Calculations on monoclinic Pt2Pd8Sn (C2/m) with optB88-vdW yield a N(E) within ~0.4 eV of EF of 1.171 states/eV per atom.

Calculations on the (001) surface of Al2GeO5 (Cmcm) (14.2 Å film) with sX-LDA yield an ionization potential of 9.67 eV.